Calculated properties

tetragonal Al$_{6}$PdMg (space group P4/mmm), (112)-oriented surface by r2SCAN → workfunction 4.20 eV
rhombohedral Cd$_{3}$Ag$_{2}$Cl$_{8}$ (space group R$\bar{3}$m) by r²SCAN+rVV10 → average volume per atom 24.5 Å³/atom
triclinic SnZn$_{24}$Ca$_{7}$O$_{32}$ (space group P1) by B3LYP → calculated band-gap energy 1.66 eV
TaGe2 (space group P6222) by LDA → density 11.68 g/cm³, signed distance to the hull of all other phases (positive above) -73 meV atom⁻¹, electronic density of states at the Fermi level N(E$_{F}$) 0.42 per eV per atom [expt.: density 11.28 g/cm³ (CrSi2 type, pycnometric)]
monoclinic Ag$_{2}$SiS$_{3}$ (space group P2$_{1}$/c) by evGW0 → calculated band-gap energy 2.87 eV
Co10GeB3 (space group Fm-3m), dilute As solute by r2SCAN → As solution energy E$_{sol}$ -0.13 eV, enthalpy of solution of As at saturation 0.33 eV, ΔV per As atom 0.1 Å³
tetragonal MgLiBN$_{2}$ (space group I$\bar{4}$m2), (100)-oriented surface by r2SCAN → specific surface energy 0.77 J/m²
rhombohedral RuCu$_{3}$O$_{6}$ (space group R$\bar{3}$) by r2SCAN → calculated band-gap energy 0.00 eV
Ca4LuO(BO3)3 (space group Cm) by HSE06 → calculated min. direct gap 6.24 eV
Ni2PrSb2 (space group P4/nmm) by RPBE → adsorption energy of atomic hydrogen at the GGA-RPBE level -0.42 eV
V10Ge3Si3 (space group Fmm2), (151) surface by r2SCAN → specific surface energy 2.21 J/m²
Ba4IrO6 (space group R-3c) by r2SCAN → calculated min. direct gap 0.36 eV